Q: What does DFT-r2SCAN give for Ni3IrH [Pm-3m]?
A: The max. atomic moment is 0.47 μ_B, the net magnetization is 0.43 T, the absolute value of the spin polarization at E_F is 43 % and the min(E_non-FM) − E_FM is 11 meV per magnetic atom.

Q: What does DFT-r2SCAN give for Li2Co2SnS5 [C2, #5]?
A: The max. atomic moment is 2.24 μ_B, the net magnetization is 0.00 T and the min(E_non-FM) − E_FM is -88 meV per magnetic atom.

Task: estimate the DFT-r2SCAN result for MnFe2As3 [Cmc21].
Answer: max. atomic moment 3.37 μ_B, net magnetization 0.00 T and absolute value of the spin polarization at E_F 0.0 %

Task: estimate the r2SCAN+rVV10 result for CoFeO3(OH) [C2/m].
Answer: max. atomic moment 3.09 μ_B, net magnetization 0.83 T, absolute value of the spin polarization at E_F 11 % and min(E_non-FM) − E_FM 16.2 meV per magnetic atom